{"compound": "NiSi", "space_group": "Pmmn", "system": "(010) surface, 16.4 Å film", "method": "DFT-PBEsol", "surface energy [J/m2]": 1.91}
{"compound": "monoclinic Al2PSb (010) surface", "space_group": "No. 8", "system": "6.2 Å film", "method": "PET-MAD-S 1.6 (machine-learned potential)", "surface energy [J/m2]": 0.76}